First-principles data

DFT (PBEsol) gives RbAgF5 (C2/m, #12) an elastic-constant Debye temperature T_D of 215.2 K.
DFT (PBEsol) predicts that ScPtP (P-6m2, #187) has an elastic-constant Debye temperature T_D of 296.5 K.
vdW-DF-cx predicts that Ba2SrSb2 (P-3m1, #164) has an elastic-constant Debye temperature T_D of 145.7 K.
DFT (PBEsol) gives Al4SiGe3O14 (R-3m, #166) an elastic-constant Debye temperature T_D of 594.0 K.
DFT (PBEsol) predicts that Au3SbSe4 (I-42m) has an elastic-constant Debye temperature T_D of 132.7 K.
DFT (PBEsol) predicts that Cu2HgGeS2Te2 (Fmm2) has an elastic-constant Debye temperature T_D of 216.2 K.
HSE06 hybrid DFT gives TaCuZn2 (P4/mmm) an elastic-constant Debye temperature T_D of 342.1 K.
MACE-MPA-0 (machine-learned potential) gives Ti6Co4CuAg (I4/mmm, #139) an elastic-constant Debye temperature T_D of 346.0 K.